Computed values

C₈H₁₆HgN₆S₂ (C2/c, no. 15) by r²SCAN+rVV10 → atomic volume 11.0 A^3/atom
Cs3 S6 Sm2 Tb1 (C2/m, no. 12) by r²SCAN+rVV10 → atomic volume 29.6 A^3/atom
Hg5 N4 (C2/m, no. 12) by r²SCAN+rVV10 → atomic volume 27.6 A^3/atom
NiSiF₆·6H₂O (R-3, no. 148) by r²SCAN+U+rVV10 → atomic volume 8.5 A^3/atom
LiHgGaCl4 (C2/m) by r²SCAN+rVV10 → atomic volume 26.8 A^3/atom
Cr1 Ni4 Zr1 (F-43m, no. 216) by r2SCAN → atomic volume 12.8 A^3/atom
La1 S1 Se1 Sr1 (R3m, no. 160) by r²SCAN+rVV10 → atomic volume 27.5 A^3/atom
F6 Pu1 Zr1 (R-3m, no. 166) by r²SCAN+U → atomic volume 22.3 A^3/atom